Simulation summary

r2SCAN+rVV10 gives wz-ZnO with Al and compensating vacancies on 4.17% and 2.08% of the cation lattice sites, respectively (cell relaxed to zero stress, single Zn45Al2O48 SQS, all units switched together via the layered hexagonal phase) a ½ΔP on switching, c-axis component of 85.5 μC/cm2, an average anion displacement during polarization switching, measured against the cations of 1.242 Å and an effective charge of an anion over its travel of -2.00 e.

r2SCAN meta-GGA gives an In atom (bonded to 5 O at 2.03 to 2.34 Å) in amorphous In2O3 (melt-quench model no. 5, without defects) (remark: such values missed their lab check, which had only other elements; a learned potential made the glass) a QCC C_Q for In-115 of -259 MHz and an EFG tensor asymmetry of 0.69.

LC-ωPBE-D3(BJ)/SMD//B3LYP-D4 gives H3PO4 + Si(OH)3(OSi(OSiH3)3) → Si(OH)3(OP(O)(OH)2) + Si(OH)(OSiH3)3 (aqueous phase) (undissociated species, c = 1 mol/L, pure H2O as implicit solvent only) (remark: checked against only a few measurements) a Gibbs free energy change for the reaction at 25 °C of 13.4 kJ mol⁻¹.

r2SCAN meta-GGA predicts that As on N's site next to interstitial Be in wurtzite GaN (space group P63mc) (charge +2) (remark: such values missed their lab check, which had only other elements) has an average change in gallium 2p binding energy from its perfect-crystal value for 2 atoms 1.9 Å from the defect center (initial-state approximation) of 1.16 eV, a defect-induced change in the 2p binding energy of one gallium atom 2.5 Å from the center of the defect (initial-state model, relative to the perfect crystal) of 1.49 eV, a defect-induced change in the 2p binding energy of one gallium atom 2.9 Å from the center of the defect (initial-state model, relative to the perfect crystal) of 1.03 eV, a defect-induced change in the 2p binding energy of one gallium atom 3.1 Å from the center of the defect (initial-state model, relative to the perfect crystal) of 0.80 eV, an initial-state Ga 2p core-level binding-energy shift relative to the perfect crystal (single atom 3.5 Å from the defect center, lower value of the 2 inequivalent sites at that distance) of 0.70 eV and an average initial-state Ga 2p core-level shift (CLS, binding-energy scale) from pristine bulk for 2 atoms in the shell 3.5 Å from the defect center, higher in value of the shell's 2 environments of 1.23 eV.

r2SCAN ΔSCF gives an N atom (bonded to 6 Ti at 2.02 to 2.15 Å; 3.0 Å from the defect's centre; 4.2 Å into the electrode from the electrode's other outer plane) at O on N's site (4.2 Å into the electrode from the electrode's outer plane) in a stack of amorphous SiO2 between TiN(001) electrodes with 1.7 more O per nm² (remark: atoms' shifts narrowly missed their lab check; one small model of the interface) a N 1s CLS vs. the same atom with the defect absent of 0.10 eV.

r2SCAN+rVV10 + harmonic transition-state theory on rescaled r2SCAN geometries and vibrations predicts that interstitial Ar (Ar_i) diffusion in titanium disilicide (space group No. 63) (migrating argon ejects and replaces a lattice silicon atom, in the [010] direction, where transport is slowest) (remark: not checked against measurements; the lowest interstitial has a host atom off its site, which may take a high barrier to reach; the small cell strains the interstitial, raising its energy; the small cell strains the saddle, raising its energy; the barrier within one plane is at rougher settings; one saddle of the network is mostly a move of host atoms, with an assumed prefactor; one hop wasn't confirmed by a DFT saddle, so a barrier may be higher; a lower path may have been missed; most of the impurity would be trapped at vacancies, so a measured diffusivity would be lower; reaching this path from the most stable site may cost more) has a base-10 logarithm of the diffusivity D (m²/s) at 100 °C of -34.1, a base-10 logarithm of the diffusivity D (m²/s) at 400 °C of -21.9, a base-10 logarithm of the diffusivity D (m²/s) at 800 °C of -16.4, an effective activation energy of diffusivity, −kB d(ln D)/d(1/T), at 400 °C of 2.01 eV and a base-10 logarithm of the Arrhenius prefactor for diffusion in m²/s at 400 °C of -6.9.

r2SCAN+rVV10 gives the reaction Si-O + HCl → Si-Cl + H-O of one molecule with one Si-O bond in amorphous SiO2 (low density) (one bond selected for low ETS, r = 1.62 Å, CN(attacked Si) = 4 O, CN(leaving O) = 2 Si, θ(Si–O–Si) = 123°) (remark: not checked against measurements; the glass is a bond-switching model) a relative energy ΔE of the reactant complex (free gas + empty glass = 0) of -0.34 eV.

harmonic transition-state theory on r2SCAN+rVV10//rev-vdW-DF2 gives the reaction Si3H8* → SiH3SiH2* + SiH3* on Ru/Si-terminated CsCl-type RuSi(110) precovered with 2.1 tmm per nm² (0.97 nm² cell, tmm: trimethylenemethane) (remark: the same calculation in rev-vdW-DF2 missed its lab check on clean surfaces' barriers; a bond is so stretched that an adsorbate may be little more than its pieces; the barrier may be far too high, as the path may not begin at the reactant's lowest pose; the layer rearranges into a higher form than its reference, and a lower one may exist) a 300 °C reverse rate constant per site at unit coverages, log10(k/s⁻¹) of -10.5.

RPBE gives interphase-boundary diffusion of Si along coincidence-matched Rh(111)/β-Si3N4(0001) (coincidence-site match of 25:3 surface cells, θ = 30°, Si3N4 strain 2%, 2%) (remark: the same calculation in r2SCAN missed its lab check; an idealized interface) a migration barrier of the Si_Rh–V_Rh complex in the [-101] direction of 1.80 eV, a migration barrier of the Si_Rh–V_Rh complex in the [1-21] direction of 1.80 eV, an Em^[-101] (Si interstitial/interstitialcy) of 1.48 eV and an Em^[1-21] (Si interstitial/interstitialcy) of 1.48 eV.

B3LYP-D4/C-PCM with no outer waters predicts that aqueous [Zn(C2H2N3)(C2H3N3)(H2O)4]⁺ (octahedral, singlet, ligand bound by 2 ring N, protonated at ring N; ligand, in any protonation state: 1,2,4-triazole) has an O–H bond length for the most positively charged H of 0.971 Å, a zero point energy EZP of 546.9 kJ mol⁻¹ and a CN_Zn of 6.

PBEsol on r2SCAN+rVV10 geometries gives a shorted capacitor of tetragonal (P4mm) PbTiO3 (001) on SrO-ended SrRuO3(001) and under Au(001) (17-cation-plane film with TiO2 terminations, cubic-perovskite SrRuO3 and fcc Au matched to the film in-plane lattice, sharp interfaces, single domain, P pointing toward the bottom interface after spontaneously switching from the opposite state) (remark: not checked against measurements; the top electrode is strained by up to 5.7%; sensitive to the k-mesh; carriers spilled into the film in r2SCAN+rVV10, so barriers and fields reflect a pinned band edge, not the interface) an E⊥ in the film (normal to the film plane, negative if opposing P) of -3.4 MV/cm.

r2SCAN meta-GGA predicts that an O atom (neighbours Ga at 1.83 Å (which has 4 O), Ga at 1.87 Å (4 O), Zn at 1.93 Å (3 O); 2.88 Å from the defect) at an O vacancy holding two H (charge 0; as two H on metals; the missing O was bonded to 2 Ga and 1 Zn; nearest metals Ga at 1.8 Å, Ga at 2.1 Å, Zn at 2.1 Å, Ga at 3.5 Å and Zn at 3.7 Å) in amorphous Ga-Zn oxide (Ga:Zn = 1:1) (remark: not checked against measurements; a learned potential made the glass; with the core hole its sign may differ) has an O 1s XPS binding energy shift (initial-state approximation) referenced to the mean of all O sites in the defect-free film of 0.27 eV and an initial-state O 1s core-level shift (CLS) from the same atom's binding energy in the pristine structure of 0.35 eV.

optB88-vdW//PBE0-D3(BJ) gives the gas-phase reaction CH2CCHNCH2 → CH2CCH + CH2N (remark: not checked against measurements) a ΔrH(298 K) of 267.8 kJ mol⁻¹.

r2SCAN ΔSCF predicts that a hydroxyl's O at interstitial H (charge +1) in amorphous In-Ga-Zn oxide (In:Ga:Zn = 1:1:2) (remark: a learned potential made the glass; without the cell's charged background, about 0.2 eV higher per unit of positive charge; some sites include a lasting rearrangement of the glass) has a mean O 1s core-level binding-energy shift over 34 sites (relative to the O mean in the defect-free film) of 1.53 eV, a lowest O 1s core-level shift among 34 sites, relative to the mean O 1s binding energy of the defect-free film of 0.78 eV, an O 1s core-level shift (CLS) from the mean O 1s BE of the defect-free film, maximum across 34 sites of 2.36 eV, a ΔEB(O 1s) averaged over the 7 sites with a first coordination shell of 2 In and 1 Zn, measured from the mean O value in the film without defects of 1.48 eV and a ΔEB(O 1s) averaged over the 3 sites with a first coordination shell of 1 In and 1 Ga, measured from the mean O value in the film without defects of 1.45 eV.

PBE0-D3(BJ)//ωB97X-D3(BJ) predicts that the gas-phase dissociative electron attachment e⁻ + TeH(OtBu) → TeH + OtBu⁻ (remark: not checked against measurements) has a thermodynamic threshold (T = 0 K) of 0.32 eV.

HSE06 (partly with r2SCAN force constants) + T-matrix and Boltzmann transport gives Fe on C's site in 4H-SiC (space group P63mc) (4H polytype, quasi-cubic (k) C site, charge +1, 1 unpaired electron, Fe relaxed off the site, like an interstitial beside a vacancy, no free-carrier scattering, 1e20 defects/cm³) (remark: the same calculation in r2SCAN missed its lab check on dopants that give free carriers; the defect's scattering is probably a little low; leaves out scattering by the defect's spin or reorientation; from a small supercell, whose images affect the defect strongly) a mean defect-induced phonon scattering rate at 2 THz of 0.77 ns⁻¹, a mean defect-induced phonon scattering rate at 3 THz of 8.2 ns⁻¹, a mean defect-induced phonon scattering rate at 4 THz of 240 ns⁻¹, a mean defect-induced phonon scattering rate at 6 THz of 190 ns⁻¹, a mean defect-induced phonon scattering rate at 8 THz of 170 ns⁻¹ and a mean defect-induced phonon scattering rate at 12 THz of 150 ns⁻¹.